Simulation summary

crystal	symmetry	case	functional	result
(111) NiLaSb surface	No. 216	outermost layer half a plane of La, subsurface Ni, from the bulk band edges	r²SCAN	electron affinity χ 1.5 eV
CaAl2Si2-type Cd2BaAs2	-	C at the As position	r²SCAN+rVV10 with HSE06 band edges	acceptor ionization energy (-1/0) 0.01 eV; (-1/0) thermodynamic transition level below the conduction band edge 0.97 eV